Crystal  Symmetry  Theory  Modulus of rigidity (G) [GPa]  Young's modulus [GPa]
TbGeSe3  R-3  r²SCAN+D4  16  39
La5Cu3GaSi4BrF  R3m  r²SCAN+rVV10  34  90
Bi3SnTa3WO16  P-1  r2SCAN  47  122
Ba2PdH4  Pnma  r²SCAN+rVV10  25  62
B6 Rh1 Zr2  Pbam, orthorhombic  r2SCAN  183  442
Al6 As1 P5  C2, monoclinic  r²SCAN+rVV10  50  126
Ga1 Te3 Th1  R3̄, rhombohedral  r²SCAN+rVV10  11  29
Al2 Ca2 Cd15 O32 Si6  P1̄, triclinic  r2SCAN  39  106
Si1 V2 W1  P4₂/mmc, tetragonal  r2SCAN  137  346
In20 Nb7 Zr1  Pmm2, orthorhombic  r2SCAN  60  149
Sr1 Te4 Y2  I4̄2d, tetragonal  r²SCAN+rVV10  22  52
Ge1 Na2 Se3  P2₁/c, monoclinic  r²SCAN+rVV10  10  26
N5 Si2 Ta2  P6₃/mmc, hexagonal  r2SCAN  85  206
Ag1 Mg1 P1 S4  I4̄, tetragonal  r²SCAN+rVV10  19  50
Ge2 La2 Rh1 Ru1  P4̄m2, tetragonal  PBEsol  39  102
calcite-type aluminum orthoborate  R3̄c, rhombohedral  r²SCAN+rVV10  156  381